L12 TiPd3 (Pm-3m), Nb substituting for Ti, 1 in 8 | r2SCAN | substitution energy 1.42 eV
Ni₂Cu₇ (P6̄2m, No. 189), neutral Cu(Ni) center, 27-atom host supercell | MS-PBEl | density of states within about 0.4 eV of the Fermi level 0.573 states/eV per atom
LiLaAg₂P₂, (101̄0)-oriented slab, about 15 Å thick, orientation given in the ordered crystal's axes, with copper in place of the outermost silver | PBEsol | ionization potential 3.34 eV
ilmenite-type ZnTiO₃ (R3̄, No. 148), In(Zn) center, 1 out of 8 | LDA | net spin moment of the cell 0.998 μB | largest spin moment on one atom 0.293 μB
TlHgInCl₆ (P312, No. 149), neutral Hᵢ center, 27-atom host supercell | HSE06 | computed widest gap near the Fermi level 1.744 eV | computed gap between filled and empty levels 1.242 eV | net spin moment of the cell 1 μB | largest spin moment on one atom 0.445 μB
(0001) Ca₃InN₃ surface (P6₃/m, No. 176), film thickness 5.0 Å | HSE06 | mean distance to the nearest neighbour 2.235 Å | distance between the film's outermost nuclei 3.074 Å | shortest distance between two atoms 2.113 Å
HfN (P63/mmc), (11-20) surface, 6.3 Å film | r2SCAN | surface energy 2.63 J/m2
Ca₄MgTe₄S (Immm, No. 71) | SevenNet-0 (machine-learned potential) | bulk modulus 41 GPa